First-principles data

- tetragonal TaTiCrO6 [P4_2nm]: r2SCAN+U theoretical least direct gap 2.37 eV
- tetragonal Mo4Nb [I4/mmm], slab: large: DFT (r2SCAN) adsorption energy of H by r2SCAN -0.91 eV, adsorption energy of OH by r2SCAN -1.666 eV, adsorption energy of H less that of OH by r2SCAN 0.76 eV